## interstitial O near SiO2 on Si-strained Si0.75Ge0.25(001), Si0.75Ge0.25, 1.7 Å from interface 1, bonding to Si: 3 at charge +2, 2 at charge 0
r²SCAN results
remark: one site in one model; one charge is only metastable; the same calculation in HSE06 missed its lab check
transition level above valence band of Si0.75Ge0.25 (+2/0): -0.83 eV